Computed values

When NbSi2C3 (P3m1) is calculated with vdW-DF, the heat of formation is -0.05 eV per atom.